monoclinic ordered Hf₀.₅Zr₀.₅O₂ in Pc, hafnium-site scandium, ordered phase of the alloy, minimum-energy defect configuration at each q by HSE06 (remark: not checked against measurements) -> P_min (q = -1, E_F at VBM), lowest principal value of the elastic dipole tensor P_ij (P > 0 for expansion) -1.3 eV, middle eigenvalue of the elastic dipole tensor, charge state -1, E_F at the valence band maximum (positive for lattice expansion) 2.2 eV, largest principal value of the elastic dipole tensor in charge state -1 with the Fermi level at the VBM (positive for lattice expansion) 2.8 eV
amorphous Al2O3 with 7.2 OH per nm², reaction Mo(C6H6)2 → Mo(C6H6)* + C6H6 at a full inhibitor layer of aniline (bound by aniline + OH* → C6H6N* + H2O; 4.5 per nm²), less one molecule per cell,, 1.11 nm² cell by optB88-vdW//r2SCAN+rVV10 (remark: not checked against measurements; from a constrained structure, not a true saddle; one patch of a glass that a learned potential made; the constraint may raise the top; the slab has a lower form) -> energy barrier with respect to the adsorbed state 4.99 eV